DFT results

Li4IClBr2 (I-4) was studied in SevenNet-l3i5 (machine-learned potential), where its isotropic shear modulus μ (Hill approximation) equals 5.95 GPa, its Young's modulus (Voigt–Reuss–Hill average) equals 16.24 GPa, its highest Gamma-point phonon wavenumber of the calculated cell equals 366.4 cm-1, its Voigt-Reuss-Hill Poisson ratio ν_VRH equals 0.364, its polycrystalline longitudinal elastic wave velocity vl equals 3.175 km s⁻¹ and its transverse acoustic velocity vT in polycrystalline form equals 1.469 km s⁻¹.